Simulation summary

[r2SCAN] B diffusion in the Mo bulk (remark: this method missed its lab check): energy of substitutional B above the most favourable B configuration there = 0.35 eV, interstitial boron energy relative to the most stable boron state there = 0.00 eV
[PBEsol] B diffusion along the coincidence interface of Mo(110) with β-Si3N4(0001), matched at 15:2 surface cells, rotated by 19.5°, Si3N4 strained by 3.6% and 1.5% (remark: the same calculation in r2SCAN missed its lab check; an idealized interface): energy of substitutional B above the most favourable B configuration there = 0.60 eV
[r2SCAN] B diffusion along the Σ3 (110) twist grain boundary in bcc W (remark: this method missed its lab check): energy of substitutional B above the most favourable B configuration there = 1.51 eV, interstitial boron energy relative to the most stable boron state there = 0.00 eV